At the DFT (r2SCAN) level, EuO2H (P21/m, #11) shows an energy above the convex hull of 0.0 meV/atom, an atomisation energy per atom of 4.95 eV atom⁻¹ and a crystallographic density D_x of 6.49 g cm⁻³. According to DFT (r2SCAN), ScCo2SiB (I4mm) has a first-neighbor distance r(Co–B) of 2.05 Å, a first-neighbor distance r(Si–B) of 2.18 Å and a first-neighbor distance r(Sc–Co) of 2.73 Å. According to DFT (r2SCAN), SrCoHf2N4 (Cmcm) has a magnitude of the spin contribution to the cobalt magnetic moment in the presence of SOC of 1.85 μB. According to r²SCAN+rVV10, RuSiON5H12F7 (Pc, #7) has a zz component of the Ru electric-field-gradient tensor in its principal axis system of 11.2 ×10²¹ V/m², a quadrupole asymmetry parameter for ruthenium of 0.09, an absolute value of the nuclear quadrupole coupling constant of ruthenium of 125 MHz, a highest-frequency Ru NQR line of 37.5 MHz, a zz component of the Si electric-field-gradient tensor in its principal axis system of 0.93 ×10²¹ V/m² and a quadrupole asymmetry parameter for silicon of 0.23. According to DFT (r2SCAN), PdLaSi (I41md, #109) (remark: metallic, and in good metals electrons carry most of the heat) has an electronic part of the thermal conductivity at 300 K derived from the electrical resistivity via the W–F law of 8.9 W m⁻¹ K⁻¹, a B/G of 3.00, a compressional wave velocity of 4.60 km/s, a shear wave velocity of 2.21 km/s, a mean sound velocity v_m of 2.49 km/s, a Debye temp. of 262 K and a lower limit of lattice thermal conductivity of 0.63 W m⁻¹ K⁻¹. At the DFT (r2SCAN) level, NiCaAs2 (Cmcm, #63) shows an imaginary part of the dielectric constant due to interband transitions at 3 eV of 9.0 and an imaginary part of the dielectric constant due to interband transitions at 5 eV of 8.2. According to DFT (r2SCAN), GaMg4Ge3 (Pmm2, #25) has a formation energy per atom of -0.14 eV atom⁻¹. According to DFT (r2SCAN), Pd2Rh4Sc2B (I4/mmm, #139) has a mean imaginary part of the interband dielectric function from 800 to 2500 nm of 29.